First-principles data

PBE gives a two-dimensional structure of GeSb2SeTe3 a computed E_gap (HOMO-LUMO) of 0.147 eV.
rSCAN predicts that neutral As_In in AlGaInAs3 (P3m1) (24-atom cell) has a computed E_gap (HOMO-LUMO) of 0.077 eV.
PBE predicts that ZnBaSbF (P4/nmm) has a computed E_gap (HOMO-LUMO) of 0.000 eV.
LDA predicts that Fe_Mo in hexagonal molybdenum(IV) telluride (under +2% of biaxial strain in the (0001) plane, 1 in 8) (remark: doubtful: the moment doesn't fit the electron count, so bands are partly filled on this k-mesh) has a computed E_gap (HOMO-LUMO) of 0.000 eV.
PBEsol+D3 gives Ge substituting for Ga in InGaSeTe (P-6m2) (under -0.5% of biaxial strain in the (0001) plane (on the ordered crystal's own axes), 1 in 8) (remark: doubtful: the moment doesn't fit the electron count, so bands are partly filled on this k-mesh) a computed E_gap (HOMO-LUMO) of 0.000 eV.
mBJ gives neutral V_S in ZrSiS (zirconium silicon sulfide) (P4/nmm) (24-atom cell) a computed E_gap (HOMO-LUMO) of 0.000 eV.
HSE06@PBE predicts that neutral C_i in PdK2C2 (P-3m1) (30-atom cell) has a computed E_gap (HOMO-LUMO) of 0.779 eV.
LDA gives Ga3PAsSb (Imm2) a computed E_gap (HOMO-LUMO) of 0.136 eV.
optB88-vdW predicts that Ga_Si (site 7 of 13) in ordered Ge0.1875Si0.8125 (Pm) (7.69% Ga) has a computed E_gap (HOMO-LUMO) of 0.000 eV.
GFN1-xTB (tight binding) predicts that Ga_Si (next to 4 Si) in ordered Ge0.25Si0.75 (R3m) (under +1% of biaxial strain in the (0001) plane ({111} on the underlying cubic axes), 4.17% Ga) has a computed E_gap (HOMO-LUMO) of 0.000 eV.
PBEsol gives a sheet of HfSeTe (under +2.4% of biaxial strain in its plane) a computed E_gap (HOMO-LUMO) of 0.000 eV.
r²SCAN gives Ti_Tl (next to 1 As and 3 P) in AlTlPAs (R3m) (1 in 8) a computed E_gap (HOMO-LUMO) of 0.000 eV.
rSCAN gives Sb substituting for Se in SnSSe (P63mc) (under +1.6% of biaxial strain in the (0001) plane (on the ordered crystal's own axes), 12.5% Sb) a computed E_gap (HOMO-LUMO) of 0.000 eV.
PBE gives neutral V_Te (next to 2 Bi and 4 Sb) in a sheet of Bi2Sb2SeS3Te2 (20-atom cell) a computed E_gap (HOMO-LUMO) of 0.000 eV.
TPSS gives NbP2 (C2/m) a computed E_gap (HOMO-LUMO) of 0.000 eV.
PBEsol gives N substituting for O (4-fold site) in LiMnVO4 (Cmcm) (12.5% N) (remark: not the ground state) a computed E_gap (HOMO-LUMO) of 0.000 eV.